Computed values

Within PBEsol on HSE06 geometries, a complex of substitutional indium and substitutional sulfur in diamond cubic Si in Fd-3m, No. 227 (charge 0, spin 1/2, about C3v symmetry, nucleus: Si with 4 Si at 2.36 Å, 4.49 Å from the atom with the most spin, mean of 3 alike) (remark: probably depends on the cell's size) is found to have a Voronoi atomic spin population ρ of 0.002 electrons. Within r²SCAN, hexagonal MoP in P-6m2, No. 187 (WC-type, (0001)[1-100] shear, other stress components relaxed) is found to have a strain perpendicular to the slip plane at a shear strain of 1.4% of 0.0 %, a strain perpendicular to the slip plane at a shear strain of 3.5% of 0.1 %, a strain perpendicular to the slip plane at a shear strain of 7% of 0.3 %, a strain perpendicular to the slip plane at a shear strain of 10.5% of 0.6 %, a strain perpendicular to the slip plane at a shear strain of 14% of 1.1 % and a strain perpendicular to the slip plane at a shear strain of 17.5% of 1.5 %. A complex of a tungsten-for-hafnium substitution and hydrogen in an interstitial position in HfZrO4 in Pc, No. 7 (spin state with total moment 2 μB for defect charge -1 and 1 μB for defect charge -2, metastable form of the defect at charge -2) was studied in DD-r2SCAN (remark: the host also self-traps holes; such values missed their lab check), where its 0 K emission peak width (FWHM) for capture of a VBM hole by the -2 charge state equals 0.48 eV. Within r2SCAN on HSE06 geometries, a complex of a beryllium-for-aluminum substitution and a carbon-for-nitrogen substitution in wurtzite AlN (charge +1, spin 1/2, about Cs symmetry, nucleus: C with 1 N at 1.53 Å, 1 Be at 1.85 Å and 3 Al at 1.94 to 2.23 Å, part of the defect and with the most spin) (remark: this charge is never the stable one; in a test radical the isotropic part was over 25% off the all-electron value) is found to have a carbon-13 contact hyperfine coupling of 92.7 MHz and a ¹³C anisotropic hyperfine parameter b (A∥ = a + 2b) of 54.6 MHz. Within rev-vdW-DF2, the band of the bend of OH bonded to two Hf (the 2nd highest in wavenumber of 3 such; one mode per cell) at the reacting site after the step N-H* + HfCl4 → N-HfCl3* + HCl on aminated m-HfO2(001) carrying 3.8 μ2-NH2 and 3.8 μ2-OH per nm² (cell area 1.1 nm²) (remark: such values missed their lab check in r2SCAN+rVV10; the product may have lower forms) is found to have a harmonic vibrational frequency of 1213 1/cm. Within r2SCAN with HSE06 band edges, phosphorus in an interstitial position in alpha-Al2O3 in R-3c, No. 167 (at the chemical-potential limit giving the lowest formation energy, Δμ(P) = 0 eV (elemental reference)) (remark: a lower state may be missing; the guest may have taken a host atom's site; not checked against measurements) is found to have a defect formation energy at the valence band maximum (q = -3) of 28.58 eV. the [Cr(H3SiO4)2(H2O)4]⁺ cation in water (octahedral, quartet, ligand bound by 2 O, protonated at O ×6; ligand, in any protonation state: silicate) was studied in ωB97M-V/SMD//B3LYP-D4 with no outer waters, where its E(HOMO) equals -10.230 eV, its energy of the lowest unoccupied molecular orbital (which may be diffuse) equals 0.347 eV, its continuum-model energy of solvation equals -411.4 kJ/mol and its total dipole moment (COM origin) equals 17.98 D. the first intermediate for Si-Ge bond breaking with aqueous OH⁻ as the etching species (SiGe represented by the SiH(GeH3)(SiH3)-GeH3 cluster) (3 further explicit waters, etchant at 1 mol/L, associative path; at this point: adduct) was studied in ωB97M-V/SMD//B3LYP-D4, where its WBI of the Si–Ge bond to the leaving group equals 0.43, its IAO-derived charge of the silicon center equals 0.55 e, its IAO partial charge of the leaving germanium atom equals -0.20 e and its Wiberg bond index of the newly formed Si–O bond equals 0.51. Cr on Mo's site in Mo3Al in Pm-3n was studied in optB86b-vdW on r2SCAN geometries, where its local magnetic moment on Cr equals 0 μB. Within r2SCAN molecular dynamics, the recoil ejection of AlF from the surface of F-modified Al(110) (8.9 F nm⁻² added to the bare surface) (kick along the outward normal to the group AlF as a whole, which has 4 Al-F and 1 Al-Al bonds to the surface and whose Al lies 1.43 Å below the highest atom, 0.90 nm² cell at 0 K, one trajectory after a recoil of 11.63 eV) is found to have an Ek of AlF normal to the surface (t = 83.23 fs) of 1.44 eV, an Ek of AlF normal to the surface (t = 106.87 fs) of 0.95 eV, an Ek of AlF normal to the surface (t = 136.94 fs) of 0.44 eV, an Ek of AlF normal to the surface (t = 190.98 fs) of 0.11 eV and an Ek of AlF normal to the surface (t = 262.85 fs) of 0.07 eV. Within LC-ωPBE-D3(BJ)/SMD//B3LYP-D4, the aqueous cleavage of the Si-N bond of SiF3-NHSiF3 (a cluster model of silicon nitride) by water (helped by H3PO4) (3 further explicit waters, etchant at 1 mol/L, associative path) (remark: this method missed its lab check) is found to have a Gibbs free energy of the reactant complex relative to the separated reactants at 25 °C of 19.0 kJ/mol, a ΔG of the first intermediate (adduct) vs. separated reactants at 25 °C of -7.8 kJ/mol, a free energy of the Si–O bond-forming/H-transfer transition state TS2 at 25 °C relative to the reactants at infinite separation of 29.3 kJ/mol, a Gibbs free energy of the second intermediate (adduct) relative to the separated reactants at 25 °C of 3.0 kJ/mol, a free energy of the third transition state (2 hydrogen transfers) relative to the isolated reactants at 25 °C of 23.3 kJ/mol and a relative free energy ΔG of the adduct INT3 at 25 °C with the separated reactants as reference of -21.1 kJ/mol. F on O's site next to Mg on Al's site in rhombohedral LaAlO3 in R-3c (in its lowest form at each charge) was studied in HSEsol (remark: not checked against measurements), where its charge-state transition level (+2/+1) referenced to the VBM equals 0.05 eV. an unsupported 6-cation-layer (100) slab cleaved from ferroelectric o-Hf0.5Zr0.5O2 (Pca21) (polar axis c, Hf and Zr in alternate planes, 1×2 cell, bare, doped with 1 Ce for Hf per 51 Å² cell, dopants in the outermost cation layer at the face with the lower vacuum level before doping) was studied in PBEsol on r2SCAN+rVV10 geometries (remark: the same calculation in r2SCAN+rVV10 missed its lab check; the doped film is only metastable; includes a lasting rearrangement of the host), where its energy change on moving Ce from the film's middle to the site, negative if favorable equals -0.924 eV per Ce. Within optB88-vdW//rev-vdW-DF2, the reaction Ti(CH3CH(CH3)O)4* → Ti(CH3CH(CH3)O)3(CH3C(CH3)O)* + H* on Si-terminated C54-TiSi2(111) (remark: this method puts whole depositions too far uphill) is found to have a ΔE of reaction with adsorbates at infinite separation of 0.69 eV. Titanium in an interstitial position in cubic BAs in F-43m, No. 216 (1 × 10^20 defects per cm^3, each with charge +1 and 3 unpaired electrons, no phonon scattering by free carriers) was studied in r2SCAN + T-matrix and Boltzmann transport (remark: this method missed its lab check on dopants that give free carriers; leaves out scattering by the defect's spin or reorientation), where its LTC at 300 K with a 20 nm boundary MFP equals 15.2 W/m·K, its LTC at 300 K with a 100 nm boundary MFP equals 33.7 W/m·K and its LTC at 300 K with a 1000 nm boundary MFP equals 64.8 W/m·K. Within HSE06 on r2SCAN+rVV10 geometries, a bilayer of GaSe-type GaInS2 (S-Ga-In-S from the bottom) on GaSe-type GaInS2 (S-In-Ga-S from the bottom) in AbbA CbbC stacking (stacking notation starts at the bottom, capitals mark anions) (remark: not checked against measurements) is found to have a VB maximum position w.r.t. the vacuum above the slab (at 0.14 of the Γ→K segment) of -6.835 eV, a layer 1 contribution to the VBM (layers counted from the bottom) of 50 %, a layer 2 contribution to the VBM (layers counted from the bottom) of 50 %, a zone-center conduction-band minimum (CBM) measured from the upper-surface vacuum level of -4.377 eV, a projected weight of the lowest-energy conduction band state on layer 1 from the bottom of 50 % and a projected weight of the lowest-energy conduction band state on layer 2 from the bottom of 50 %. Within r²SCAN, a complex of a vacant oxygen site and hydrogen in an interstitial position in α-SnO in P4/nmm, No. 129 (charge +1, atom: Sn with 3 O at 2.16 to 2.20 Å, 2.3 Å from the defect) (remark: the H fills the vacancy) is found to have a Sn Bader charge q (ground state) of 1.25 e and a Bader charge difference Δq of Sn (defective minus pristine crystal) of -0.07 e. SiBr on Si-precovered (17.7 nm⁻²), Si-terminated Mo3Si(110) (surface cell area 1.35 nm²) was studied in RPBE//rev-vdW-DF2 (remark: the same calculation in rev-vdW-DF2 missed its lab check on clean surfaces; the surface itself rearranges; the search may have missed a lower arrangement of the layer), where its formation energy E_f with respect to gaseous SiH4, HBr and H2 equals -1.14 eV and its weakening of adsorption relative to the clean surface (positive if weaker) equals 0.01 eV. Within HISS, a Ge dangling bond (backed by two Si and one Ge) with Sb in place of the Ge near the interface of SiO2 on relaxed Si0.5Ge0.5(001) (at a depth of 0.9 Å in the Si0.5Ge0.5 from interface 1) (remark: one site in one model; shallow levels aren't counted) is found to have a q (E_VBM ≤ EF ≤ E_CBM, Si0.5Ge0.5) of 0.00 e. Within ωB97M-V//ωB97X-D3(BJ), the oxygen-transfer redox reaction IrCl(CO)3(g) + N2O(g) → IrOCl(CO)3(g) + N2(g) is found to have an Eckart tunnelling factor κ at 100 °C for the highest TS of 1.3, an Eckart tunnelling factor κ at 200 °C for the highest TS of 1.2, an Eckart tunnelling factor κ at 300 °C for the highest TS of 1.1 and an Eckart tunnelling factor κ at 400 °C for the highest TS of 1.1. (Mg, Mo):HfO2, antipolar orthorhombic Pbca, Mg/(all cations) = 3.12%, Mo/(all cations) = 3.12% (σ = 0, single SQS configuration, Hf30MgMoO64) was studied in r2SCAN+rVV10, where its mean Bader net atomic charge on magnesium equals 1.78 e, its mean Bader net atomic charge on hafnium equals 2.73 e, its mean Bader net atomic charge on molybdenum equals 2.85 e and its mean Bader net atomic charge on oxygen equals -1.35 e. Within r2SCAN+rVV10, wurtzite AlN with 12.5% Ga and 12.5% La on the cation sublattice (0 GPa, one Al36Ga6La6N48 quasirandom supercell, spatially uniform +P to −P switching through P6_3/mmc) is found to have an average anion displacement during polarization switching, measured against the cations of 1.220 Å and an anion effective charge Z_eff averaged over its displacement of -2.97 e. Within DD-r2SCAN, Ca on Ga's site next to Mn on Ga's site in wurtzite GaN in P63mc (net spin 2 μB at charge +1 and 3 μB at charge 0) is found to have a ΔQ (+1/0) of 1.40 amu^½ Å and a maximum displacement of any atom between the q = +1 and q = 0 geometries of 0.13 Å. the first intermediate of F⁻ attack on the Si-N bond of the SiCN cluster model Si(OH)3-N(CH3)SiH3 in aqueous solution (3 further explicit waters, etchant at 1 mol/L, associative path; at this point: adduct) was studied in ωB97M-V/SMD//B3LYP-D4, where its WBI of the Si–N bond to the leaving group equals 0.69, its IAO-derived charge of the silicon center equals 1.86 e, its IAO partial charge of the leaving nitrogen atom equals -1.01 e and its Wiberg bond index of the newly formed Si–F bond equals 0.48. Within rev-vdW-DF2, the reaction Ru(cymene)(tmm)* → Ru(CH2C(CH)CH2)(cymene)* + H* on Ru(0001) precovered with 5.0 O per nm² (1.59 nm² cell, cymene: p-cymene, tmm: trimethylenemethane) (remark: this method missed its lab check on clean surfaces' barriers; the barrier may be too low, as DFT didn't follow the whole path) is found to have an ETS − EIS, with the adsorbed reactant as initial state of 0.60 eV. The etch reaction ScF3(s) + 3 CH3COOH(g) → Sc(CH3COO)3(g) + 3 HF(g) of ScF3(s) in Pm-3m was studied in ωB97M-V//r2SCAN+rVV10 (remark: only r2SCAN+rVV10 has a lab check's verdict), where its overall reaction energy per atom removed equals 3.17 eV. Within HSE06 ΔSCF on r2SCAN+rVV10 geometries, a surface Ge atom (bonded to O and Ge, and to 2 O of the adsorbate; 1.2 Å below the adsorbate-free surface's top heavy atom) beside reacted O3 (split into O (on Ge) and O2 (on Ge)) on (OH + H)/Ge(100)-(2×1) (one pair per dimer, all OH on one side of the row) (surface coverage 0.78 nm⁻²) (remark: a 3p hole stands in for the 3d one; other products may be lower) is found to have a Ge 3d5/2 BE (vs. E_vac of the adsorbate-free surface, one-point calibration to experiment) of 35.39 eV and a Ge 3d5/2 BE shift from the substrate signal of 1.43 eV. Within transition-state theory on HSE06-D3(BJ)//r2SCAN+rVV10 with a CCSD(T) cluster correction, the etch step (*N)2(*NH)Sn(NH2) + HF(g) → (*N)2(*NH)SnF + NH3(g) (HF replacing NH2; Sn in place of the reacting Si atom) on β-Si3N4(0001) with 6.0 NH2 and 6.0 NH per nm² (1.50 nm² cell) (remark: r2SCAN+rVV10 missed its lab check on barriers) is found to have a base-10 logarithm of the reaction rate in s⁻¹ per unoccupied site, starting from the gaseous reactant at 1 Torr and 600 °C of 4.0, a log10 of the elementary-step rate constant in s⁻¹ from the adsorbed state at T = 25 °C of 6.0, a log10 of the elementary-step rate constant in s⁻¹ from the adsorbed state at T = 250 °C of 8.8 and a log10 of the elementary-step rate constant in s⁻¹ from the adsorbed state at T = 600 °C of 10.3. An O atom (bonded to 1 In and 2 Ga; 2.35 Å from the defect) at an O vacancy holding two H (charge +2; as one H on metal and a hydroxyl; the missing O was bonded to 2 In and 2 Ga; nearest metals Ga at 1.8 Å, In at 2.4 Å, Ga at 2.4 Å, In at 2.4 Å and Ga at 3.4 Å) in amorphous In-Ga-O with In:Ga = 3:1 was studied in r²SCAN (remark: not checked against measurements; a learned potential made the glass; without the cell's charged background, about 0.2 eV higher per unit of positive charge; with the core hole its sign may differ), where its initial-state O 1s core-level shift (CLS) from the mean O binding energy in the defect-free film equals 0.37 eV and its initial-state chemical shift of the O 1s XPS binding energy from the same atom's defect-free value equals 0.22 eV. A barium-for-germanium substitution in triclinic Ge4Se3S in P-1, No. 2 (ordered alloy, host site 2i (neighbors: 1 × S, 2 × Se, ⟨d⟩ = 2.53 Å)) was studied in DD-RSH-CAM, where its nearest-neighbour distance dNN of Ba (neighbour: S), charge 0 equals 3.10 Å and its off-center distance of the Ba dopant, charge state 0 equals 0.56 Å. Within rev-vdW-DF2, an ordered monolayer of the thiol C6H6S (R-SH → RS* + ½ H2, R = phenyl) on clean Ti(0001) (coverage 3.37 molecules nm⁻², 1 per surface cell) (remark: not checked against measurements; r2SCAN+rVV10's magnetism here may be an artefact) is found to have a work function of the bare surface of 4.59 eV. OH adsorbed on Mo(110) with a precoverage of 1.7 C6H6 nm⁻² (surface cell area 1.75 nm²) was studied in RPBE//rev-vdW-DF2 (remark: the same calculation in rev-vdW-DF2 missed its lab check on clean surfaces; the clean surface's cell may differ in width), where its weakening of adsorption relative to the clean surface (positive if weaker) equals 0.22 eV.